| Formula | Case | Functional | ECN of Sr | Mean bond distance of Sr to its bonded neighbours [Å] | ECN of Hf | Mean bond distance of Hf to its bonded neighbours [Å] | ECN of Zr | Mean bond distance of Zr to its bonded neighbours [Å] |
|---|---|---|---|---|---|---|---|---|
| monoclinic (P21/c) Hf0.5Zr0.5O2 with Sr on 3.12% of the cation sites and compensating vacancies on 1.56% of the O sites | stress-free, one quasi-random Zr16Hf15SrO63 cell | r2SCAN+rVV10 | 5.7 | 2.395 | 6.6 | 2.124 | 6.6 | 2.139 |